DFT results

La3MnInS7 (P63) was studied in DFT-HSE06 (remark: not the ground state), where its elastic constant C44 equals 31.23 GPa, its largest spin moment on one atom equals 4.508 μB, its Poisson's ratio (Hill average) equals 0.268, its longitudinal speed of sound in a polycrystal equals 4.397 km/s, its transverse speed of sound in a polycrystal equals 2.475 km/s and its elastic Debye temperature equals 284.5 K.

trigonal InS3Si (P-31m, no. 162) was studied in PET-OMAD-S+D3(BJ) (machine-learned potential), where its elastic constant C44 equals 10.33 GPa and its Poisson's ratio (Hill average) equals 0.267.

AlHf2N MAX phase was studied in PET-OMat-S (machine-learned potential), where its elastic constant C44 equals 106.0 GPa, its Poisson's ratio (Hill average) equals 0.234, its longitudinal speed of sound in a polycrystal equals 5.199 km/s, its transverse speed of sound in a polycrystal equals 3.065 km/s and its elastic Debye temperature equals 402.6 K.

tetragonal Fe2RuZr3 (P4/mmm, no. 123) was studied in DFT-r2SCAN (remark: doubtful), where its elastic constant C44 equals 18.96 GPa, its Poisson's ratio (Hill average) equals 0.353, its longitudinal speed of sound in a polycrystal equals 4.693 km/s, its transverse speed of sound in a polycrystal equals 2.237 km/s and its elastic Debye temperature equals 292.2 K.

Ca2SCl2 (R-3m) was studied in vdW-DF-C09, where its elastic constant C44 equals 12.20 GPa and its Poisson's ratio (Hill average) equals 0.257.

rhombohedral AsLaNZn (R3m, no. 160) was studied in PET-OMat-S (machine-learned potential), where its elastic constant C44 equals 31.41 GPa, its Poisson's ratio (Hill average) equals 0.353, its longitudinal speed of sound in a polycrystal equals 4.046 km/s, its transverse speed of sound in a polycrystal equals 1.928 km/s and its elastic Debye temperature equals 233.9 K.

hexagonal GaPd2Sc (P63/mmc, no. 194) was studied in PET-OMat-S (machine-learned potential), where its elastic constant C44 equals 25.23 GPa, its Poisson's ratio (Hill average) equals 0.364, its longitudinal speed of sound in a polycrystal equals 4.555 km/s, its transverse speed of sound in a polycrystal equals 2.109 km/s and its elastic Debye temperature equals 272.7 K.

Within PET-OMat-S (machine-learned potential), HfZrPtAu (P4mm) is found to have an elastic constant C44 of 72.40 GPa, an energy of mixing from HfZrAu2 and HfZrPt2 in the P4mm structure of 29.64 meV/atom, a Poisson's ratio (Hill average) of 0.301, a longitudinal speed of sound in a polycrystal of 3.854 km/s, a transverse speed of sound in a polycrystal of 2.056 km/s and an elastic Debye temperature of 254.8 K.

Within PET-MAD-S 1.6 (machine-learned potential), tetragonal BaFPRu (P4/nmm, no. 129) is found to have an elastic constant C44 of 36.64 GPa, a Poisson's ratio (Hill average) of 0.255, a longitudinal speed of sound in a polycrystal of 4.584 km/s, a transverse speed of sound in a polycrystal of 2.628 km/s and an elastic Debye temperature of 322.5 K.

Within DFT-PBEsol, InGa3N2As2 (R3m) is found to have an elastic constant C44 of 30.48 GPa, a Poisson's ratio (Hill average) of 0.302, a Vickers hardness (empirical estimate) of 6.024 GPa, a longitudinal speed of sound in a polycrystal of 4.894 km/s, a transverse speed of sound in a polycrystal of 2.604 km/s and an elastic Debye temperature of 332.3 K.

Pb2TiSnO6 (P4/mmm) was studied in PBEsol+U, where its elastic constant C44 equals 86.25 GPa, its Poisson's ratio (Hill average) equals 0.280, its longitudinal speed of sound in a polycrystal equals 5.856 km/s, its transverse speed of sound in a polycrystal equals 3.240 km/s and its elastic Debye temperature equals 458.3 K.

tetragonal AlInS4Sr (P4/nbm, no. 125) was studied in DFT-r2SCAN, where its elastic constant C44 equals 15.42 GPa, its Poisson's ratio (Hill average) equals 0.266, its longitudinal speed of sound in a polycrystal equals 4.387 km/s, its transverse speed of sound in a polycrystal equals 2.478 km/s and its elastic Debye temperature equals 278.6 K.

Cs2BrClF12 (R-3) was studied in SevenNet-0 (machine-learned potential), where its elastic constant C44 equals 4.53 GPa, its highest zone-centre vibration of the computed cell equals 587.1 cm⁻¹, its energy of mixing from CsClF6 and CsBrF6 in the R-3 structure equals -3.383 meV/atom, its Poisson's ratio (Hill average) equals 0.285, its longitudinal speed of sound in a polycrystal equals 2.381 km/s and its transverse speed of sound in a polycrystal equals 1.305 km/s.

Cs2MoOBr5 (I4mm) was studied in PET-OMat-S+D3(BJ) (machine-learned potential), where its elastic constant C44 equals 7.10 GPa, its Poisson's ratio (Hill average) equals 0.275, its longitudinal speed of sound in a polycrystal equals 2.047 km/s, its transverse speed of sound in a polycrystal equals 1.141 km/s and its elastic Debye temperature equals 116.6 K.

tetragonal MgPd3Y2 (P4/mmm, no. 123) was studied in MACE-MPA-0 (machine-learned potential), where its elastic constant C44 equals 35.59 GPa, its Poisson's ratio (Hill average) equals 0.329, its longitudinal speed of sound in a polycrystal equals 4.218 km/s, its transverse speed of sound in a polycrystal equals 2.131 km/s and its elastic Debye temperature equals 261.9 K.

tetragonal AlCu2LaMg (I-4m2, no. 119) was studied in PET-OMat-S (machine-learned potential), where its elastic constant C44 equals 31.75 GPa and its Poisson's ratio (Hill average) equals 0.382.